PBE run on NbSnS4, sheet finished: work function = 5.71 eV
PBEsol run on SnMoS4, sheet, biaxially strained in plane by +2% finished: work function = 6.04 eV
WC run on GeGaSbTe4, sheet (remark: doubtful) finished: work function = 5.00 eV
PBE+SOC run on MoReS2Se2, sheet, uniaxial strain εyy = +3%, y in-plane and ⊥ shortest lattice vector (remark: doubtful) finished: work function = 4.81 eV
PBEsol run on W4STe7, sheet finished: work function = 4.34 eV
PBE run on NbSe2, sheet finished: work function = 5.50 eV
PBE run on Ta2PdS6, sheet, biaxially strained in plane by +3.2% finished: work function = 5.57 eV
PBEsol run on MnCrS2Br2, sheet, constrained to the CoCrS2Br2 lattice finished: work function = 5.01 eV
PBE run on ZrSnSe4, sheet finished: work function = 5.78 eV
PBE run on Zr2WSnSe8, sheet finished: work function = 5.13 eV
PBE run on VSn3S8, sheet (remark: doubtful: a missing or small moment may come from starting with too little spin, or none) finished: work function = 6.05 eV
PBEsol run on TaSe2, sheet finished: work function = 4.71 eV
PBE run on ReSSe, sheet finished: work function = 4.29 eV
PBE run on MoTeSe, sheet finished: work function = 4.28 eV
PBE run on HfNbS4, sheet finished: work function = 5.42 eV
LDA run on ZnIn2S4, sheet, uniaxial strain of -1.5% parallel to the shortest primitive vector (remark: doubtful) finished: work function = 6.71 eV
PBEsol run on C, sheet (remark: doubtful) finished: work function = 4.31 eV
WC run on HfZrNbSe6, sheet, biaxially strained in plane by +1.5% finished: work function = 5.23 eV
RPBE run on SnReS4, sheet finished: work function = 5.56 eV
PBEsol run on W3Se4, sheet finished: work function = 4.51 eV
PBEsol run on ZrSnTe4, sheet, biaxially strained in plane by -0.8% finished: work function = 5.13 eV
HSE06 run on LiS4Br, sheet finished: work function = 5.80 eV
revPBE run on YCI, sheet finished: work function = 4.23 eV
PBEsol run on HfTeSe, sheet finished: work function = 4.81 eV
LDA run on Cr3Se4, sheet, +2% uniaxial strain along a shortest lattice vector, other dimensions held finished: work function = 5.19 eV
r2SCAN run on Hf2VS4Se2, sheet finished: work function = 6.03 eV
LDA run on ZrTe2, sheet finished: work function = 5.12 eV
PBEsol run on TbLaTe6, sheet, biaxially strained in plane by +1.6% finished: work function = 5.08 eV
PBEsol run on WReO6, sheet (remark: doubtful) finished: work function = 5.87 eV
HSEsol run on HfSnTe4, sheet (remark: doubtful: this k-mesh is coarse for a metal) finished: work function = 5.72 eV
HSE06 run on SnSeTe, sheet (remark: doubtful: this k-mesh is coarse for a metal) finished: work function = 5.03 eV
LDA run on Ge2MnS4, sheet (remark: doubtful) finished: work function = 5.82 eV